DFT results

Compound & Symmetry & Functional & 450 nm reflectance [%] & 550 nm reflectance [%] & 633 nm reflectance [%] & 650 nm reflectance [%] \\
\hline
Ag$_7$Zn$_3$Ga$_2$ & Fmmm & r2SCAN meta-GGA & 80 & 80 & 79 & 80 \\
AgGa8Al2 & P4/mmm & r2SCAN meta-GGA & 90 & 89 & 89 & 89 \\
Ca$_2$RhPd$_3$Ga$_4$ & P$\bar{4}$m2 & r2SCAN meta-GGA & 58 & 68 & 68 & 69 \\
La$_2$MgAg$_3$Ga$_4$ & P$\bar{4}$m2 & r2SCAN meta-GGA & 49 & 53 & 58 & 59 \\
Y$_5$Rh$_2$Sb & I4/mcm & r2SCAN meta-GGA & 43 & 46 & 49 & 49 \\
CaAuIn$_2$ & Cmcm & r2SCAN meta-GGA & 64 & 58 & 56 & 57 \\
WMo2 & P-3m1 & r2SCAN meta-GGA & 59 & 58 & 58 & 58 \\
Mo$_3$PtN & Pm$\bar{3}$m & r2SCAN meta-GGA & 68 & 57 & 54 & 56 \\